compound	space group	case	theory	remark	Fermi contact hyperfine constant of ⁷⁵As [MHz]	b(⁷⁵As) (anisotropic hf term, A∥ = a + 2b) [MHz]
zinc-blende GaAs	F-43m	Zn–vacancy defect pair (Zn_Ga–V_As), charge -1, spin 1/2, about Cs symmetry, nucleus: As with 4 Ga at 2.45 to 2.49 Å, 2.49 Å from the atom with the most spin	r2SCAN on HSE06 geometries	this charge is never the stable one; the isotropic part lacks core polarization; in a test radical the isotropic part was over 25% off the all-electron value	124	15.6